{"formula": "LaPtSn2Si", "sg": "I4mm", "case": "on the lattice of LaPtGe2Si", "xc": "HSE", "bulk modulus B0 [GPa]": 189}
{"formula": "MnFeRhGe", "sg": "F-43m", "xc": "r²SCAN", "bulk modulus B0 [GPa]": 137}
{"formula": "MnHfSb2", "sg": "P-3m1", "xc": "r²SCAN", "bulk modulus B0 [GPa]": 67}
{"formula": "trigonal CoH6RbZn", "sg": "P312", "xc": "SevenNet-0+D3(BJ) (machine-learned potential)", "remark": "doubtful: it relaxed to a cell whose proportions differ from the given one's by over 8%", "bulk modulus B0 [GPa]": 46}
{"formula": "tetragonal Nb7W", "sg": "I4/mmm", "xc": "PET-OMat-S (machine-learned potential)", "bulk modulus B0 [GPa]": 183}
{"formula": "K2HfTaO6", "sg": "P4/mmm", "xc": "r²SCAN", "bulk modulus B0 [GPa]": 178}
{"formula": "tetragonal MgNa2Se4Sn", "sg": "I-4", "xc": "PET-MAD-S 1.6 (machine-learned potential)", "bulk modulus B0 [GPa]": 24}
{"formula": "cubic AlBr6Mg", "sg": "Fm-3m", "xc": "AM05", "bulk modulus B0 [GPa]": 30}
{"formula": "tetragonal Fe2NiPd", "sg": "P4/nmm", "xc": "GGA-PBEsol", "bulk modulus B0 [GPa]": 204}
{"formula": "InGeP", "sg": "R3m", "xc": "HSE", "bulk modulus B0 [GPa]": 40}
{"formula": "tetragonal CdCs2O4Ti", "sg": "I-4", "xc": "GGA-PBEsol", "bulk modulus B0 [GPa]": 47}
{"formula": "orthorhombic Pt3Zn7", "sg": "Amm2", "xc": "PET-OMat-S (machine-learned potential)", "bulk modulus B0 [GPa]": 117}
{"formula": "orthorhombic Al3AsInSb3", "sg": "Pmm2", "case": "lattice parameters set to InAl3PSb3 values", "xc": "GGA-PBEsol", "bulk modulus B0 [GPa]": 62}
{"formula": "Hf6ZrTiP2", "sg": "P4/mmm", "xc": "GGA-PBEsol", "bulk modulus B0 [GPa]": 121}
{"formula": "trigonal Al2C4NbTi5", "sg": "P3m1", "xc": "PET-OMAD-S (machine-learned potential)", "bulk modulus B0 [GPa]": 155}
{"formula": "tetragonal FeV4Zn", "sg": "P4/mmm", "xc": "MACE-MPA-0 (machine-learned potential)", "bulk modulus B0 [GPa]": 184}